DFT results

Calculations on Hf3RhPd2Al3 [P-62m] with DFT-PBEsol yield an E_form of -0.77 eV/atom.
Calculations on a neutral barium vacancy defect (Vac_Ba) in Ba1 O2 Zn1 [Cmcm, orthorhombic] (32-atom supercell, elemental reference states) with DFT-HSE06 (remark: doubtful: it includes the strain energy of another functional's geometry) yield a defect formation energy of 8.45 eV.
Calculations on Mg1 Si1 Yb1 [Pnma, orthorhombic] with mBEEF yield a D(E) averaged from about 0.4 eV below to about 0.4 eV above E_F of 0.078 states/eV per atom.
Calculations on TaWGe [P-62m] with DFT-PBEsol yield an E_form of -0.19 eV/atom.
With DFT-PBEsol, we obtain for a neutral molybdenum vacancy defect (Vac_Mo) in Mo2 Nb1 Si8 W1 [I4/mmm, tetragonal] (24-atom supercell, elemental reference states) a defect formation energy of 4.27 eV.
Calculations on a carbon dopant on an oxygen site (C_O) (6-fold site) in Ba1 O3 Zr1 [I4/mcm, tetragonal] (16.7% C-doped) with DFT-PBEsol yield a net spin magnetization integrated over the cell of 2 μB and a largest local magnetic moment (spin contribution) of 0.723 μB.
With HSE12s+SOC, we obtain for a (110) slab of L21 HfNi2Al (8.5 Å thick film) an electron work function of 4.00 eV.
With DFT (LDA), we obtain for Cu1 Mg2 Ni1 [Fm-3m, cubic] (remark: without LO-TO splitting) a top zone-centre optical mode of 313 cm⁻¹.
Calculations on Ag6 Au1 Zn2 [C2/m, monoclinic] with HISS (remark: doubtful) yield a D(E) averaged from about 0.2 eV below to about 0.2 eV above E_F of 0.249 states/eV per atom.
With SevenNet-l3i5+D3(BJ) (machine-learned potential), we obtain for a (010) slab of Ge2 Nb1 O6 Y1 [Amm2, orthorhombic] (12.4 Å thick film) a surface energy per unit area of 0.73 J/m^2.
With mBEEF, we obtain for ordered Mg0.25Cd0.25Hg0.5Te0.875Se0.125 [I4mm, tetragonal] a D(E) averaged from about 0.4 eV below to about 0.4 eV above E_F of 0.421 states/eV per atom.
With DFT (LDA), we obtain for a (001) slab of Ag2 Pd1 [I4/mmm, tetragonal] (17.8 Å thick film) an electron work function of 4.87 eV.
With DFT-r2SCAN, we obtain for I substituting for Te in HfSTe [P-3m1] (1 in 8) a D(E) averaged from about 0.4 eV below to about 0.4 eV above E_F of 0.313 states/eV per atom.
With optB88-vdW, we obtain for the (110) surface of La2RhSn4 [Amm2] (4.8 Å film) an electron work function of 3.51 eV.
Calculations on Ba4Mg3 [I4/mmm] with DFT-PBEsol yield a wavenumber of the lowest-lying optical phonon at the Brillouin zone centre (negative if imaginary) of 32.28 cm⁻¹.
With DFT-HSE06, we obtain for a (110) slab of Ir1 O4 Ti1 [I41md, tetragonal] (9.3 Å thick film) an electron affinity of 6.63 eV.
With HSEsol, we obtain for Ta2WSn [Ama2] a computed VBM–CBM gap of 0.00 eV.
Calculations on a gold dopant on a rhodium site (Au_Rh) in Ga5 Rh1 Sc1 [P4/mmm, tetragonal] (1 of 4 replaced) with OFR2 (remark: doubtful: it includes the strain energy of another functional's geometry) yield a ΔE_sub of 1.73 eV.
With HISS, we obtain for a (101)-cut slab of B2 Ta3 (about 9 Å thick, with vanadium in place of the outermost tantalum) a computed VBM–CBM gap of 0.00 eV.
With PET-OMat-S (machine-learned potential), we obtain for Au6 Bi2 Ge1 [P-3m1, trigonal] (remark: doubtful: it relaxed to a cell whose proportions differ from the given one's by over 8%) a wavenumber of the lowest-lying optical phonon at the Brillouin zone centre (negative if imaginary) of 15.50 cm⁻¹.
Calculations on a neutral native chlorine interstitial (Cl_i) in Cl2 Cs2 F4 Rh1 [I4/mmm, tetragonal] (36-atom supercell, elemental reference states) with MS1 (remark: doubtful: it includes the strain energy of another functional's geometry) yield a defect formation energy of 1.30 eV.
Calculations on S substituting for As (site 4 of 6) in InAl4BAs6 [P3m1] (1 in 24) with DFT-HSE06 yield a computed largest energy gap near the Fermi level of 0.277 eV and a computed E_gap (HOMO-LUMO) of 0.000 eV.
With DFT-HSE06, we obtain for a selenium dopant on an antimony site (Se_Sb) in Au1 K2 Sb1 [Cmcm, orthorhombic] (1 of 8 replaced) a computed largest energy gap near the Fermi level of 1.013 eV and a computed E_gap (HOMO-LUMO) of 0.000 eV.
With DFT-PBEsol, we obtain for Ni1 Pt3 [R-3m, rhombohedral] an atomic volume of 14.1 A^3/atom.
Calculations on a gold dopant on an iridium site (Au_Ir) in A15 V3Ir (1 of 8 replaced) with DFT-r2SCAN yield a unit cell dimension a of 4.767 angstrom, a ⟨d_NN⟩ (dopant site, 12-fold coordination) of 2.706 angstrom and a relative change in volume per atom of 0.668 %.
Calculations on a (100) slab of N3 Ta1 Zn2 [Cmc21, orthorhombic] (9.7 Å thick film) with SCAN+rVV10 yield a VBM depth below vacuum of 5.80 eV.
With DFT-r2SCAN, we obtain for Mn substituting for Fe (next to 4 Fe and 4 Si) in Fe3Si [Fm-3m] (16.7% Mn) (remark: doubtful: the cells may differ in a second way, such as a distortion that only some of them made, so their differences needn't come from the stated change) a D(E) averaged from about 0.4 eV below to about 0.4 eV above E_F of 0.617 states/eV per atom, a spin polarisation near the Fermi level of -28.74 % and a net spin magnetization integrated over the cell of 14.37 μB.
With DFT-HSE06, we obtain for a hafnium dopant on a tantalum site (Hf_Ta) in B1 Ta1 [Cmcm, orthorhombic] (1 of 14 replaced) a ΔE_sub of 0.18 eV.
Calculations on a (100) slab of Cl1 Cs1 O2 [Cmcm, orthorhombic] (9.7 Å thick film) with DFT-HSE06 yield an electron affinity of 1.58 eV.
Calculations on a neutral Y-on-Ga antisite (5-fold site) in YGa6 [P4/nbm] (28-atom cell) with vdW-DF3-opt1 yield a D(E) averaged from about 0.4 eV below to about 0.4 eV above E_F of 0.337 states/eV per atom.
With WC, we obtain for Ag7In3 [C2/m] (remark: doubtful: it includes the strain energy of another functional's geometry) an E_form of -0.04 eV/atom.
With DFT-r2SCAN, we obtain for a neutral zinc-on-germanium antisite defect (Zn_Ge) in ordered ZnSi0.5Ge0.5P2 [I-4, tetragonal] (40-atom supercell, elemental reference states) a defect formation energy of 1.31 eV.